orthorhombic B₆Ni₃Tb₂ (#65) was studied in DFT (PBE), where its formation energy equals -0.56 eV atom⁻¹.

tetragonal C₂GeRe₆Si (#123) was studied in PET-OMat-S (machine-learned potential), where its V/N equals 13.6 Å3/atom.

GaB2N2P (P3m1) was studied in HSE06@PBE, where its computed band gap Eg equals 1.61 eV.

Within DFT (PBE), Na2CO3 (P63/mmc) (+4.5% biaxial strain in the (0001) plane) is found to have an a of 5.510 Å, a lattice constant c of 6.077 Å, a crystallographic density Dx of 2.203 g/cc, a mean NN distance of 1.733 Å, a minimum first-shell coordination distance d_min of C of 1.303 Å and a distance from carbon to the furthest atom in its first coordination sphere of 1.303 Å. As measured, unstrained Na2CO3 (natrite, C2/m) has a density of 2.55 g/cm³ (calculated from X-ray cell). As measured, unstrained Na2CO3 (α, Na2SO4(I) type, P63/mmc) has a = 5.22, c = 6.75 Å (high-temperature hexagonal phase).